Computed values

YNiPdSn [F-43m]
functional: r2SCAN
density of states at the Fermi level: 0.56 per eV per atom

Ba3AuBi3 [Imm2]
functional: r2SCAN+rVV10
density of states at the Fermi level: 0.13 per eV per atom

tetragonal ThNiAs [#109]
functional: r2SCAN
density of states at the Fermi level: 0.67 per eV per atom

FePdPtAu [P4mm]
functional: r2SCAN
density of states at the Fermi level: 0.46 per eV per atom

ZrFeSi [Pnma]
functional: r2SCAN
density of states at the Fermi level: 0.25 per eV per atom

Re6RhPt [P-6m2]
functional: r2SCAN
density of states at the Fermi level: 0.51 per eV per atom

orthorhombic Sr2Zn3Al [#69]
functional: r2SCAN
density of states at the Fermi level: 0.68 per eV per atom

monoclinic Cu2SbBr6 [#12]
functional: r2SCAN+U+rVV10
density of states at the Fermi level: 0.38 per eV per atom

YRu4As12 [Im-3]
functional: r2SCAN
density of states at the Fermi level: 0.39 per eV per atom

tetragonal La2Rh4GeSb3 [#115]
functional: r2SCAN
density of states at the Fermi level: 0.50 per eV per atom

orthorhombic BaMg2Au [#63]
functional: r2SCAN
density of states at the Fermi level: 0.57 per eV per atom

orthorhombic Ag5Au2Bi [#71]
functional: r2SCAN
density of states at the Fermi level: 0.28 per eV per atom

YCu6Zn6 [Immm]
functional: r2SCAN
density of states at the Fermi level: 0.39 per eV per atom

MgHfNi2 [P4/mmm]
functional: r2SCAN
density of states at the Fermi level: 0.61 per eV per atom

FeCo2Pt3 [Cmmm]
functional: r2SCAN
density of states at the Fermi level: 0.55 per eV per atom

Ag6InBi [P-6m2]
functional: r2SCAN
density of states at the Fermi level: 0.27 per eV per atom

Ca4PtBi [C2/c]
functional: r2SCAN
density of states at the Fermi level: 0.60 per eV per atom

Cu2Si [Immm]
functional: r2SCAN
density of states at the Fermi level: 0.26 per eV per atom

tetragonal Zr4TaIn3 [#139]
functional: r2SCAN
density of states at the Fermi level: 0.33 per eV per atom

hexagonal LaPtP [#187]
functional: r2SCAN
density of states at the Fermi level: 0.40 per eV per atom

tetragonal HfTiGe2Sb2 [#99]
functional: r2SCAN
density of states at the Fermi level: 0.36 per eV per atom

cubic Cr4Al13Si4 [#216]
functional: r2SCAN
density of states at the Fermi level: 0.18 per eV per atom

orthorhombic ScFe2B6 [#71]
functional: r2SCAN
density of states at the Fermi level: 0.27 per eV per atom

orthorhombic Mg2Pd3Ag3 [#47]
functional: r2SCAN
density of states at the Fermi level: 0.19 per eV per atom

tetragonal ErCuSb2 [#129]
functional: r2SCAN
density of states at the Fermi level: 0.29 per eV per atom

Ba2Mg4GeSi3 [P-4m2]
functional: r2SCAN
density of states at the Fermi level: 0.24 per eV per atom

Mg3Ni4Ga2 [C2/m]
functional: r2SCAN
density of states at the Fermi level: 0.48 per eV per atom

monoclinic Pd12Cu5Au [#12]
functional: r2SCAN
density of states at the Fermi level: 1.09 per eV per atom

monoclinic PdAu6Al2 [#12]
functional: r2SCAN
density of states at the Fermi level: 0.30 per eV per atom

cubic Ta3Al3B [#227]
functional: r2SCAN
density of states at the Fermi level: 0.29 per eV per atom

Ag2VF8 [C2/m]
functional: r2SCAN+rVV10
density of states at the Fermi level: 0.12 per eV per atom

tetragonal MgIr2O6 [#136]
functional: r2SCAN
density of states at the Fermi level: 0.22 per eV per atom